Computed values

* Se5S (C2): r2SCAN+rVV10 total magnetic moment per atom 0.00 μB/atom
* Ti3TaN4 (R-3m), (01-15) surface: r2SCAN surface energy σ 1.84 J m⁻²